## LiTl5Ag4S10 [C2/m]
r2SCAN+rVV10 results
energy of formation: -0.3 eV/atom

## tetragonal AuAlTe₂ (gold aluminum telluride) [I-42d, #122]
hybrid DFT (HSE06) results
energy of formation: -0.4 eV/atom